1. Zr₂AlNi₂N₅ (space group Amm2): r²SCAN ρ_calc 6.05 g/cm³, formation energy ΔE_cp relative to the most competing phases 211 meV/atom, cohesive energy 5.78 eV atom⁻¹, density of states at the Fermi level 0.24 per eV per atom
2. BaNaBO₃ (space group C2/m): r²SCAN net magnetic moment μ 0.00 Bohr magnetons per atom
3. rhombohedral perovskite CuLaO₃(12-32): r²SCAN+U γ_surf 1.36 J m-2
4. HfNiYN₃ (space group R3m): r²SCAN formation energy from the elements -1.17 eV atom⁻¹
5. In₂Zn₂S₅ (space group P3m1): r²SCAN+rVV10 net magnetic moment μ 0.00 Bohr magnetons per atom
6. La2SiN2S2 (space group C2/c): r²SCAN+rVV10 calculated E_g^dir 2.89 eV
7. Cd₃HgTe₄ (space group P-43m): r²SCAN+rVV10 G 13 GPa, elastic modulus (E) 37 GPa
8. ScPdZnF₇ (space group P-1): r²SCAN formation energy from the elements -2.85 eV atom⁻¹
9. CoCrLuSi₂ (space group P4/nmm), j: 0.72, double counting: fixed, bands: pbesol, kelvin: 600: PBEsol+DMFT at 600 K with J = 0.72 eV and a fixed double counting, paramagnetic DMFT-calculated electronic gap of the paramagnet 0.0 eV, correlation-induced mass enhancement calculated with DMFT 3.15, coefficient of the T-linear electronic heat capacity per formula unit in DMFT 37.8 mJ/(mol K²), maximum persistent local moment μ_loc (one Cartesian component, paramagnetic DMFT) 1.77 Bohr magnetons, maximum instantaneous local moment along a single axis (DMFT) 2.65 Bohr magnetons
10. Al₃Mn₄Mo₂Ti₃C₆ (space group Cmcm), j: 0.9, double counting: fixed, bands: r2scan, kelvin: 600: r²SCAN+DMFT at 600 K with J = 0.9 eV and a fixed double counting, paramagnetic DMFT-calculated electronic gap of the paramagnet 0.0 eV, maximum persistent local moment μ_loc (one Cartesian component, paramagnetic DMFT) 0.99 Bohr magnetons, maximum instantaneous local moment along a single axis (DMFT) 2.22 Bohr magnetons
11. Bi₁₂Rh₃V (space group R-3): r²SCAN+rVV10 ρ_calc 10.39 g/cm³, formation energy ΔE_cp relative to the most competing phases 74 meV/atom, cohesive energy 3.38 eV atom⁻¹, density of states at the Fermi level 0.50 per eV per atom
12. ScSn3Bi5 (space group P3m1): r²SCAN+rVV10 average volume per atom 33.5 Å³ per atom
13. Fe₂NiLi₂O₅ (space group C2/c): r²SCAN+U average volume per atom 8.9 Å³ per atom
14. Cu₂SiO₄ (space group I-42m): r²SCAN site magnetic moment (max.) 0.68 Bohr magnetons, magnetization 0.00 T, energy change from FM to the most stable non-FM ordering -16 meV per magnetic atom
15. InGeO (space group P4₂/mcm): r²SCAN+rVV10 average volume per atom 20.2 Å³ per atom
16. AuCo₂Cu₂CaGe₂O₁₂ (space group Pnnn): r²SCAN site magnetic moment (max.) 0.60 Bohr magnetons, magnetization 0.06 T, energy change from FM to the most stable non-FM ordering 27 meV per magnetic atom